Simulation summary

| formula | case | theory | remark | result |
|---|---|---|---|---|
| silicon vacancy with 2 added hydrogen atoms near the interface of Si2N2O on silicon(001) | depth in Si = 3.5 Å, relative to interface 1 | hybrid DFT (HSE06) | one site in one model; a broken-symmetry spin state | net spin polarization N↑ − N↓ in charge state +1 1 μ_B; largest local magnetic moment by Hirshfeld analysis, on Si, charge state +1 0.52 μ_B |
| N on Si's site near the interface of pseudomorphic Si0.75Ge0.25 on Si(001) | 3.7 Å into the Si from interface 1, at a site bonded to 4 Si | hybrid DFT (HSE06) | one site in one model | net spin polarization N↑ − N↓ in charge state +1 0.00 μ_B; d_min of the N atom (bond to Si, q = +1) 2.012 Å; partial charge of the nitrogen atom from intrinsic atomic orbitals, charge state +1 -0.79 e |